DFT results

| formula | case | method | remark | isotropic ¹⁴N hyperfine coupling a [MHz] | axial ¹⁴N hyperfine coupling b (A∥ = a + 2b) [MHz] |
|---|---|---|---|---|---|
| 2H-aluminum nitride | defect pair of a native N interstitial and a substitutional Ge impurity at the Al site (N(i)–Ge(Al)), charge +1, spin 1/2, about Cs symmetry, nucleus: N with 1 N at 1.34 Å and 3 Al at 1.85 to 2.22 Å, part of the defect, 1.34 Å from the atom with the most spin | r²SCAN on HSE06 geometries | in a test radical the isotropic part was over 25% off the all-electron value | 13.6 | 16.0 |